CoLaPoO$_{6}$ (space group P312), +3% equibiaxial strain in (0001) by HLE17 => calculated band gap 1.1 eV
Pt$_{2}$SrBaGe$_{6}$ (space group Amm2), uniaxial strain ε = -1% along [001] by r²SCAN+SOC => calculated band gap 0.0 eV
Li$_{2}$RbOCl (space group P4/mmm) by RS-DDH => calculated band gap 4.9 eV
In$_{2}$MoNaF$_{6}$ (space group Fm-3m) by GW (G₀W₀@HSE06) => calculated band gap 3.7 eV